{"formula": "intermetallic Mg4RhSn2", "sg": "Cmmm, no. 65", "xc": "r2SCAN", "density of states at the Fermi energy [per eV per atom]": 0.28}
{"formula": "Pd2AgGa8", "sg": "C2/m", "xc": "r2SCAN", "imaginary part of the dielectric constant due to interband transitions at 3 eV": 12, "imaginary part of the dielectric constant due to interband transitions at 5 eV": 5.3}
{"formula": "intermetallic TiAg2", "sg": "P4/nmm, no. 129", "xc": "r2SCAN", "net magnetization [μ_B/atom]": 0.00}
{"formula": "intermetallic TiFe2Pt3", "sg": "Pmmm, no. 47", "xc": "r2SCAN", "density of states at the Fermi energy [per eV per atom]": 0.47}
{"formula": "YZrPt", "sg": "Pnma", "xc": "r2SCAN", "volume-normalized absorption cross section of a small nanosphere in water (400–700 nm) [μm²/μm³]": 17, "volume-normalized absorption cross section of a small nanosphere in water (700–1350 nm) [μm²/μm³]": 6.0}
{"formula": "rhenium phosphide (ReP3)", "sg": "Pnma, no. 62", "xc": "r2SCAN", "density of states effective mass for electrons [m₀]": 1.1, "conduction band effective density of states Nc at 300 K [cm^-3]": 2.8e+19, "gap to the next-higher conduction band [eV]": 0.08, "effective hole mass [m₀]": 0.56, "DOS effective mass m*_DOS (holes) [m₀]": 0.58, "effective density of states in the valence band at 300 K [cm^-3]": 1.1e+19}
{"formula": "Ca2Ni2In", "sg": "Immm", "xc": "r2SCAN", "volume-normalized absorption cross section of a small nanosphere in water (400–700 nm) [μm²/μm³]": 21, "volume-normalized absorption cross section of a small nanosphere in water (700–1350 nm) [μm²/μm³]": 7.1}
{"formula": "lanthanum silicide (La10Si17)", "sg": "Imm2, no. 44", "xc": "r2SCAN", "Si–Si nearest-neighbor distance [Å]": 2.37, "NN La–Si separation [Å]": 3.16}
{"formula": "CuMnS4", "sg": "P21/c", "xc": "r2SCAN", "average Bader charge of Cu [e]": 0.67, "average Bader charge of Mn [e]": 1.27, "average Bader charge of S [e]": -0.49}
{"formula": "Ti6N", "sg": "P-31m", "xc": "r2SCAN", "average Bader volume of Ti [Å^3]": 16.0, "average Bader volume of N [Å^3]": 11.4}
{"formula": "V6GeSb", "sg": "Pm-3", "xc": "r2SCAN", "DOS at the Fermi level (SOC included) [per eV per atom]": 1.00}
{"formula": "strontium calcium manganese oxide (SrCa7Mn8O21)", "sg": "P1, no. 1", "xc": "r2SCAN+U", "volume magnetization μ0M [T]": 0.80, "spin polarisation P(EF) [%]": 100}
{"formula": "La7Pt2Au2", "sg": "Imm2", "xc": "r2SCAN", "average Bader volume of La [Å^3]": 27.6, "average Bader volume of Pt [Å^3]": 35.0, "average Bader volume of Au [Å^3]": 36.9}
{"formula": "intermetallic Ni4PtCu", "sg": "Cmmm, no. 65", "xc": "r2SCAN", "main component Vzz of the EFG tensor at Cu [×10²¹ V/m²]": 2.24, "(Vxx − Vyy)/Vzz at the Cu site": 0.18, "absolute value of eQV_zz/h at the copper nucleus [MHz]": 11.9, "highest-frequency Cu NQR line [MHz]": 6.00}
{"formula": "strontium iron aluminum oxide (Sr2FeAl3O8)", "sg": "P21, no. 4", "xc": "r2SCAN+U", "volume [Å³ per atom]": 14.1}
{"formula": "nickel aluminum phosphide (Ni2AlP)", "sg": "P21/c, no. 14", "xc": "r2SCAN", "formation enthalpy [eV/atom]": -0.56}
{"formula": "zirconium iron nickel antimonide (Zr2FeNiSb2)", "sg": "I-42d, no. 122", "xc": "r2SCAN", "G-modulus [GPa]": 81.2, "Young's modulus of elasticity [GPa]": 204, "Poisson's ratio (μ)": 0.26, "crystal density [g/cm^3]": 7.95, "K [GPa]": 141, "universal anisotropy index (5G_V/GR + KV/KR − 6)": 0.19}
{"formula": "sodium strontium plutonium sulfide (Na2SrPuS4)", "sg": "P2/m, no. 10", "xc": "r2SCAN", "formation enthalpy [eV/atom]": -1.85}
{"formula": "intermetallic LaRhAl3", "sg": "I4mm, no. 107", "xc": "r2SCAN", "remark": "metallic, and in good metals electrons carry most of the heat", "K/μ": 2.41, "longitudinal sound velocity [km/s]": 5.18, "transverse acoustic velocity [km/s]": 2.68, "average acoustic velocity [km/s]": 3.00, "characteristic Debye temperature Θ [K]": 328, "κL,min [W/(m K)]": 0.79}
{"formula": "KTaSBr4", "sg": "C2, no. 5", "xc": "r2SCAN+rVV10 shifted to the HSE06 gap", "long-wavelength refractive index": 2.16, "high-frequency relative permittivity": 4.65, "refractive index at a wavelength of 589 nm": 2.30, "long-wavelength Δn": 0.152, "optical anisotropy Δn (589 nm)": 0.184, "Abbe value": 10}
{"formula": "rubidium cerium copper fluoride (Rb2CeCuF8)", "sg": "P-1, no. 2", "xc": "r2SCAN", "electron band mass [m₀]": 19.00}
{"formula": "lanthanum nickel nitride (La2NiN3)", "sg": "Immm, no. 71", "xc": "r2SCAN", "free-carrier plasma energy without interband screening [eV]": 2.07, "lowest bare plasma energy over all polarisations [eV]": 0.98, "energy of the lowest plasmon mode [eV]": 11.94, "solar-weighted absorptance of an optically thick sample [%]": 68, "light transmittance τv of a 10 nm layer [%]": 47, "width of the hyperbolic region [eV]": 0.39}
{"formula": "cesium europium chloride (Cs3Eu4Cl12)", "sg": "Im-3, no. 204", "xc": "r2SCAN+rVV10", "volume [Å³ per atom]": 35.6}
{"formula": "TiCoC", "sg": "P-62m", "xc": "r2SCAN", "density of states at the Fermi energy [per eV per atom]": 0.30}
{"formula": "intermetallic Ni3InSn5", "sg": "C2/m, no. 12", "case": "119Sn Mössbauer effect", "xc": "r2SCAN", "site-averaged isomer shift δIS (CaSnO3 or SnO2 reference) [mm/s]": 2.28}
{"formula": "barium ytterbium nickel oxide (BaYb2NiO5)", "sg": "Immm, no. 71", "xc": "r2SCAN+U", "absolute local spin moment on Yb including SOC [μ_B]": 0.82, "absolute local spin moment on Ni including SOC [μ_B]": 1.58}
{"formula": "intermetallic Y2Ag3In", "sg": "Fmmm, no. 69", "xc": "r2SCAN", "lightness (L*)": 80, "CIELAB a* (+ red, − green)": 3, "CIELAB b*": 14, "C* value in CIELAB color space": 14}
{"formula": "uranium hafnium sulfide (U2HfS6)", "sg": "C2/m, no. 12", "xc": "r2SCAN+rVV10", "NN Hf–S separation [Å]": 2.53, "NN U–S separation [Å]": 2.68}
{"formula": "potassium nickel fluoride (K2NiF5)", "sg": "P4/mmm, no. 123", "xc": "r2SCAN+U", "average Bader volume of K [Å^3]": 19.1, "average Bader volume of Ni [Å^3]": 6.9, "average Bader volume of F [Å^3]": 14.6}
{"formula": "intermetallic LaY2Ru2", "sg": "P4/mbm, no. 127", "xc": "r2SCAN", "density of states at the Fermi energy [per eV per atom]": 0.46}
{"formula": "Ca5Sb3O", "sg": "I4/mcm", "xc": "r2SCAN+rVV10", "partial DOS of Ca 3d states at EF per eV and Ca atom": 0.18, "partial DOS of Sb 5s states at EF per eV and Sb atom": 0.020, "partial DOS of Sb 5p states at EF per eV and Sb atom": 0.59, "partial DOS of O 2p states at EF per eV and O atom": 0.020}
{"formula": "KAg2AsCl6", "sg": "R3, no. 146", "xc": "r2SCAN+rVV10", "energy spacing of the two uppermost valence bands [eV]": 0.00}